Calculated properties

| Crystal | Case | Method | Remark | Energy of the heaped or upright form less the flat-lying form [eV] |
|---|---|---|---|---|
| a 6-atom Pd cluster on monolayer h-BN | unreacted with the surface | r2SCAN+rVV10 | this method missed its lab check; the flat form may be barely stable, or a saddle | -1.92 |
| Pt(111)-supported Ru6 cluster | not reacted with the substrate | r2SCAN+rVV10 | this method missed its lab check; the program warned about an electronic state; its magnetic state differs between methods | 0.51 |
| a 5-atom Mn cluster on monolayer WS2 | unreacted with the surface | GGA-PBEsol | the same calculation in r2SCAN+rVV10 missed its lab check; the flat form isn't level | -1.13 |
| 3-atom Cu cluster on bare hexagonal La2O3(0001) | not reacted with the substrate | r2SCAN+rVV10 | this method missed its lab check | 0.39 |
| supported Rh_3 cluster on a graphene sheet | not reacted with the substrate | r2SCAN+rVV10 | this method missed its lab check | 0.12 |
| Zn4 cluster adsorbed on clean alpha-Al2O3(0001) | not reacted with the substrate | HSE06+D3(BJ)//r2SCAN+rVV10 | the same calculation in r2SCAN+rVV10 missed its lab check; the flat form isn't level | -0.16 |
| W5 cluster adsorbed on clean ZrN(100) | not reacted with the substrate | RPBE | the same calculation in r2SCAN+rVV10 missed its lab check; the program warned about an electronic state | -1.25 |
| a 3-atom W cluster on TiN(111), with a full layer of NH in the places of the next N | unreacted with the surface | RPBE | the same calculation in r2SCAN+rVV10 missed its lab check; rests on an intact structure that is metastable against reacting with the surface; an idealized termination | -3.12 |